Computed values

Within PBEsol, Cd substituting for Cu in Au4CuSn3 (space group P-6m2) (1 in 4) is found to have a mean density of states in a window of roughly ±0.4 eV centred on E<sub>F</sub> of 0.387 states/eV per atom. A (0001)-oriented surface of iron rhodium silicide FeRh<sub>4</sub>Si<sub>2</sub> (space group R-3m) (thickness t = 13.3 Å) was studied in r²SCAN, where its vacuum work function equals 4.3 eV. Cu2ZnGaTe4 (space group I-42m) was studied in BEEF-vdW, where its mean density of states in a window of roughly ±0.4 eV centred on E<sub>F</sub> equals 0.444 states/eV per atom. Within r²SCAN, Zn<sub>2</sub>AlIn<sub>3</sub>Si<sub>2</sub>N<sub>8</sub> (space group C2) (remark: doubtful) is found to have a hole effective mass m<sub>h</sub>* harmonically averaged over directions of 1.292 m0. the Sr-Au compound Sr<sub>7</sub>Au<sub>3</sub> (space group P6<sub>3</sub>mc) was studied in rev-vdW-DF2, where its mean density of states in a window of roughly ±0.4 eV centred on E<sub>F</sub> equals 0.747 states/eV per atom. In<sub>2</sub>Ga<sub>3</sub>As<sub>2</sub>Sb<sub>3</sub> (space group Cm) was studied in r²SCAN, where its computed E<sub>LUMO</sub> − E<sub>HOMO</sub> equals 0.022 eV. Within PBEsol, a (010)-oriented Ag<sub>2</sub>ClBr surface (space group Fmm2) (thickness t = 17.7 Å) is found to have an IP of 6.0 eV. A strontium substitutional on calcium in Ca-Ru-Pd-Ga compound CaRuPd<sub>2</sub>Ga<sub>4</sub> (space group R-3m) (1/4 substitution) was studied in r²SCAN+SOC, where its mean density of states in a window of roughly ±0.4 eV centred on E<sub>F</sub> equals 0.387 states/eV per atom.